{"formula": "Co1 Ir3 Ru1", "case": "(001) surface slab, about 10 Å thick (on the ordered crystal's own axes), with Rh for the outermost Ir", "xc": "r2SCAN", "remark": "doubtful", "total magnetic moment per atom [μB/atom]": 0.27}
{"formula": "NbCrS5", "sg": "P21/m", "xc": "rVV10", "formation energy from the elements [eV/atom]": -0.87}
{"formula": "211 MAX phase Ti₂AlC", "case": "Pb at the Ti position, 1 in 16", "xc": "r²SCAN+SOC", "remark": "doubtful: it includes the strain energy of another functional's geometry", "energy of substitution [eV]": 5.13}
{"formula": "C5 Si2 Ti1 W2", "sg": "R3m, #160", "case": "In at the Si position (site 2 of 2), 1 in 8", "xc": "r2SCAN", "DOS within ~0.4 eV of EF [states/eV per atom]": 0.342}